Calculated properties

crystal & space group & case & functional & remark & specific surface energy [J m⁻²] \\
\hline
V3B3C & Cmcm & (001) surface, 4.4 Å film & PET-OMat-S (machine-learned potential) & - & 3.4 \\
(110) ScHfCu surface & I4mm & 6.7 Å film & PBEsol & - & 1.5 \\
(10-10) TiNiSi surface & P-62m & 10.5 Å film & HISS & doubtful: it includes the strain energy of another functional's geometry & 2.9 \\
(110) Sc2HfPd3Ge3 surface & Amm2 & 3.7 Å film & HSE06 & doubtful: it includes the strain energy of another functional's geometry & 1.8 \\